First-principles data

Crystal  Space group  System  Functional  Remark  Energy of substitution [eV]
AuCu2Zn  Pmmm, No. 47  Ga_Cu defect, site fraction 1/16  DFT-r2SCAN  -  0.03
stannite-type Cu2ZnSiTe4  -  As_Si defect, site fraction 1/4  SG4  -  0.78
HfWTi2C4  R-3m  N substituting for C (next to 3 Hf and 3 Ti), 1 in 16  DFT-HSE06  doubtful: it includes the strain energy of another functional's geometry  -1.98
InGa3PAs3  R3m  Cd substituting for In, 1 in 4  DFT-r2SCAN  -  0.72